Q: What does r2SCAN+rVV10//rev-vdW-DF2 give for CH₃ adlayer on Al-terminated NiAl(100) (1.0 nm² cell) (remark: not checked against measurements)?
A: The mean energy of adsorption per adsorbed species at 11.0 nm⁻² (more negative = stronger binding, zero = unbound) is -2.01 eV.

Task: estimate the RPBE//rev-vdW-DF2 result for CO overlayer on Ti₅Si₃(0001) with both Si and Ti exposed (1.44 nm² cell) (remark: not checked against measurements; the program warned about an electronic state).
Answer: mean energy of adsorption per adsorbed species at 0.7 nm⁻² (more negative = stronger binding, zero = unbound) -1.80 eV